DFT results

At the rev-vdW-DF2//r2SCAN+rVV10 level, the reaction Cu(hfac)2 → Cu(hfac)* + hfac* (Cu(hfac)2 = bis(hexafluoroacetylacetonato)copper) at a full inhibitor layer of aniline (bound by aniline → C6H6N* + ½ H2; 1.9 per nm²) on bare Ru(0001) (1.57 nm² cell) (remark: not checked against measurements; from a constrained structure, not a true saddle) shows a transition-state energy (relative to the separated reactants) of -2.08 eV and a shift of the transition-state energy by the inhibitor (inhibited less uninhibited surface, each at its best site) of 1.69 eV. According to HSE06-D3(BJ)//r2SCAN+rVV10, the reaction F* + HfCl4 → Cl* + HfFCl3 at a full inhibitor layer of aniline (bound by aniline → aniline*; 0.9 per nm²) on amorphous Al₂O₃ with 7.2 × 10¹⁴ F atoms/cm² (simulation cell cross-section 1.11 nm²) (remark: not checked against measurements; one patch of a glass that a learned potential made; the slab has a lower form) has a transition-state energy (relative to the separated reactants) of -1.24 eV, an activation barrier (from the adsorbed state) of 0.23 eV, a shift of the transition-state energy by the inhibitor (inhibited less uninhibited surface, each at its best site) of -0.42 eV and a reaction energy (from the separated reactants to the separated products) of -0.04 eV. According to optB88-vdW//r2SCAN+rVV10, the reaction O-[C8H11O2Si]* + HfCp(NMe2)3 → O-Hf(C5H5)(NMe2)2* + [C8H11O2Si]NMe2* (HfCp(NMe2)3 = (cyclopentadienyl)tris(dimethylamido)hafnium) at a full inhibitor layer of trimethoxy(phenyl)silane (bound by SiPh(OMe)3 + H* → SiC8H11O2* + CH4O; 2.5 per nm²), less one molecule per cell, on amorphous HfO₂ surface bearing 6.7 OH groups per nm² (simulation cell cross-section 1.19 nm²) (remark: not checked against measurements; an unconfirmed saddle; one patch of a glass that a learned potential made; other bonds change too; the reference layer relaxed to a lower form) has a transition-state energy (relative to the separated reactants) of 0.77 eV and an activation barrier (from the adsorbed state) of 2.15 eV. According to rev-vdW-DF2//r2SCAN+rVV10, the reaction InCp → C5H4In* + H* (by C-H scission; InCp = (cyclopentadienyl)indium) at a full inhibitor layer of butanethiol (bound by BuSH → C4H9S* + ½ H2; 5.9 per nm²) on bare Mo(110) slab (simulation cell cross-section 1.54 nm²) (remark: not checked against measurements; the inhibitors move aside, over an unknown barrier; the top may be a constrained point on the way into the layer) has a transition-state energy (relative to the separated reactants) of 2.93 eV and a shift of the transition-state energy by the inhibitor (inhibited less uninhibited surface, each at its best site) of 4.92 eV. At the ωB97M-V//r2SCAN+rVV10 level, the reaction Ru(EtCp)* + H2 → RuH(EtCp)* + H* (with that H on an atom that held the fragment) on hydroxylated monoclinic ZrO2(-111), with 4.5 bridging OH per nm², carrying the product of O-H* + Ru(EtCp)(NC4H4) → O-Ru(EtCp)* + pyrrole (1.33 nm² cell) (remark: not checked against measurements; a barrierless path may exist; the precursor's own reaction is doubtful) shows a transition-state energy (relative to the separated reactants) of 0.39 eV. According to r2SCAN+rVV10, the reaction O-[C5H5N]* + MoO2Cl2 → O-MoOCl2(O[C5H5N])* at a full inhibitor layer of pyridine (bound by pyridine → C5H4N* + H*; 2.0 per nm²), less one molecule per cell, on amorphous MoO₃ slab with a surface OH density of 4.1 per nm², modeling the native oxide on molybdenum (simulation cell cross-section 1.46 nm²) (remark: not checked against measurements; a lower path may exist; a structure isn't fully relaxed; from a constrained structure, not a true saddle; its electronic state is in doubt; one patch of a glass that a learned potential made) has a transition-state energy (relative to the separated reactants) of 1.03 eV and an activation barrier (from the adsorbed state) of 2.21 eV. According to optB88-vdW//r2SCAN+rVV10, the reaction O-H* + HfCp(NMe2)3 → O-Hf(C5H5)(NMe2)2* + HNMe2 (HfCp(NMe2)3 = (cyclopentadienyl)tris(dimethylamido)hafnium) on hydroxylated (0001) face of hexagonal La₂O₃ at an areal OH density of 10.0 nm⁻² (simulation cell cross-section 1.20 nm²) (remark: r2SCAN+rVV10 missed its lab check on barriers; the slab has a lower form; the surface has many forms, and lower ones may exist) has a transition-state energy (relative to the separated reactants) of -1.09 eV. According to optB88-vdW//r2SCAN+rVV10, the reaction [C5H7O2]* + MoCl5 → Cl* + [C5H7O2]MoCl4* at a full inhibitor layer of acetylacetone (enol) (bound by Hacac + OH* → C5H7O2* + H2O; 2.5 per nm²) on disordered RuO₂ adlayer on Ru(0001) with surface OH coverage of 3.8 per nm² (model of native RuOx on Ru) (simulation cell cross-section 1.57 nm²) (remark: not checked against measurements; from a constrained structure, not a true saddle; its electronic state is in doubt; one patch of a glass that a learned potential made; the top may be a constrained point on the way into the layer) has a transition-state energy (relative to the separated reactants) of 0.28 eV and an activation barrier (from the adsorbed state) of 2.11 eV. At the optB88-vdW//r2SCAN+rVV10 level, the reaction O-[C3H9Si]* + HfCl4 → O-HfCl3* + [C3H9Si]Cl at a full inhibitor layer of (dimethylamino)trimethylsilane (bound by SiMe3(NMe2) + H* → SiC3H9* + C2H7N; 2.8 per nm²), less one molecule per cell, on hydroxylated wurtzite ZnO(0001), with 5.6 bridging OH per nm² (1.44 nm² cell) (remark: not checked against measurements; an unconfirmed saddle; the polar slab has an unscreened field) shows a transition-state energy (relative to the separated reactants) of -1.04 eV and an activation barrier (from the adsorbed state) of 2.40 eV. According to rev-vdW-DF2//r2SCAN+rVV10, the reaction Mo(CO)6 → Mo(CO)5* + CO* at a full inhibitor layer of butanethiol (bound by BuSH → C4H9S* + ½ H2; 5.6 per nm²), less one molecule per cell, on bare TiN(100) (1.78 nm² cell) (remark: not checked against measurements; a structure isn't fully relaxed; from a constrained structure, not a true saddle; the reference layer relaxed to a lower form) has a transition-state energy (relative to the separated reactants) of 2.55 eV, an activation barrier (from the adsorbed state) of 2.86 eV and a shift of the transition-state energy by the inhibitor (inhibited less uninhibited surface, each at its best site) of 3.12 eV. According to optB88-vdW//r2SCAN+rVV10, the reaction O-[C10H23Si]* + MoCl5 → O-MoCl4* + [C10H23Si]Cl at a full inhibitor layer of (dimethylamino)dimethyl(octyl)silane (bound by SiMe2(nOct)(NMe2) + H* → SiC10H23* + C2H7N; 2.8 per nm²), less one molecule per cell, on amorphous SiO₂ surface bearing 4.1 OH groups per nm² (simulation cell cross-section 1.45 nm²) (remark: not checked against measurements; one patch of a glass that a learned potential made; the reference layer relaxed to a lower form; the slab has a lower form) has a transition-state energy (relative to the separated reactants) of 1.97 eV, an activation barrier (from the adsorbed state) of 2.86 eV, a reaction energy (from the separated reactants to the adsorbed products) of 0.61 eV and a reaction energy (from the separated reactants to the separated products) of 1.02 eV. According to rev-vdW-DF2//r2SCAN+rVV10, the reaction Ru(EtCp)(dmpd) → C14H19Ru* + H* (by C-H scission; Ru(EtCp)(dmpd) = (2,4-dimethylpentadienyl)(ethylcyclopentadienyl)ruthenium) on pristine C54-TiSi₂(001) (simulation cell cross-section 1.57 nm²) (remark: r2SCAN+rVV10 missed its lab check on barriers; a higher saddle may lie on the way; the slab has a lower form) has a transition-state energy (relative to the separated reactants) of -1.90 eV. According to r2SCAN+rVV10, the reaction SiH3(NiPr2) → SiH2(NiPr2)* + H* (SiH3(NiPr2) = (diisopropylamino)silane) at a full inhibitor layer of butanethiol (bound by BuSH → C4H9S* + ½ H2; 6.1 per nm²), less one molecule per cell, on bare W(110) slab (simulation cell cross-section 1.48 nm²) (remark: not checked against measurements; the reference layer relaxed to a lower form; the top may be a constrained point on the way into the layer) has a transition-state energy (relative to the separated reactants) of 0.63 eV. At the HSE06-D3(BJ)//r2SCAN+rVV10 level, the reaction MoOF3* + H2 → MoHF3(OH)* on AlN(0001), with NH2 on three in four of the top Al atoms and NH3 on the rest, carrying the product of N-H* + MoOF4 → N-MoOF3* + HF (1.00 nm² cell) (remark: not checked against measurements; the polar slab has an unscreened field; the precursor's own reaction is doubtful; the reference surface relaxed to a lower form) shows a transition-state energy (relative to the separated reactants) of 1.84 eV and a reaction energy (from the separated reactants to the adsorbed products) of 0.66 eV. According to rev-vdW-DF2//r2SCAN+rVV10, the reaction [C7H5O2]* + HfCl4 → Cl* + [C7H5O2]HfCl3* at a full inhibitor layer of benzoic acid (bound by PhCOOH → C7H5O2* + ½ H2; 5.4 per nm²), less one molecule per cell, on bare Cu(111) slab (simulation cell cross-section 1.48 nm²) (remark: not checked against measurements; the top may be a constrained point on the way into the layer) has a transition-state energy (relative to the separated reactants) of 0.93 eV. According to HSE06-D3(BJ)//r2SCAN+rVV10, the reaction O-[C3H9Si]* + Ru(EtCp)2 → O-Ru(EtCp)* + [C3H9Si]EtCp (Ru(EtCp)2 = bis(ethylcyclopentadienyl)ruthenium) at a full inhibitor layer of (dimethylamino)trimethylsilane (bound by SiMe3(NMe2) + H* → SiC3H9* + C2H7N; 2.5 per nm²), less one molecule per cell, on a-Si₂N₂O with mixed termination (1.7 NH₂ + 3.4 OH + 3.4 NH per nm²) (simulation cell cross-section 1.18 nm²) (remark: not checked against measurements; a higher saddle may lie on the way; from a constrained structure, not a true saddle; its edge-sharing tetrahedra may be unusually reactive; one patch of a glass that a learned potential made; the slab has a lower form) has a transition-state energy (relative to the separated reactants) of 3.60 eV and an activation barrier (from the adsorbed state) of 4.42 eV. According to rev-vdW-DF2//r2SCAN+rVV10, the reaction HfCl4 → HfCl3* + Cl* at a full inhibitor layer of (dimethylamino)trimethylsilane (bound by SiMe3(NMe2) → SiC5H14N* + ½ H2; 2.0 per nm²), less one molecule per cell, on bare Rh(111) slab (simulation cell cross-section 0.99 nm²) (remark: not checked against measurements; its electronic state is in doubt; r2SCAN+rVV10's magnetism here may be an artefact) has a transition-state energy (relative to the separated reactants) of -1.77 eV, an activation barrier (from the adsorbed state) of 0.27 eV, a shift of the transition-state energy by the inhibitor (inhibited less uninhibited surface, each at its best site) of 0.17 eV and a reaction energy (from the separated reactants to the adsorbed products) of -2.37 eV. At the HSE06-D3(BJ)//r2SCAN+rVV10 level, the reaction [C2H3O2]* + MoCl5 → Cl* + [C2H3O2]MoCl4 at a full inhibitor layer of acetic acid (bound by AcOH + OH* → C2H3O2* + H2O; 3.4 per nm²) on native oxide of tungsten, modeled as amorphous WO₃ with 4.1 OH per nm² (simulation cell cross-section 1.46 nm²) (remark: not checked against measurements; from a constrained structure, not a true saddle; one patch of a glass that a learned potential made) shows a transition-state energy (relative to the separated reactants) of 0.68 eV and an activation barrier (from the adsorbed state) of 1.99 eV. According to r2SCAN+rVV10, the reaction [C2H5S2]* + Ru(tmm)(CO)3 → [C2H5S2]Ru(tmm)(CO)2* + CO (Ru(tmm)(CO)3 = tricarbonyl(trimethylenemethane)ruthenium) at a full inhibitor layer of 1,2-ethanedithiol (bound by ethanedithiol + NH2* → C2H5S2* + NH3; 3.4 per nm²), less one molecule per cell, on a-Si₃N₄ surface bearing 4.3 NH₂ groups and 4.3 NH groups per nm² (simulation cell cross-section 1.16 nm²) (remark: not checked against measurements; an unconfirmed saddle; its edge-sharing tetrahedra may be unusually reactive; one patch of a glass that a learned potential made; the reference layer relaxed to a lower form; the slab has a lower form) has a transition-state energy (relative to the separated reactants) of 1.16 eV.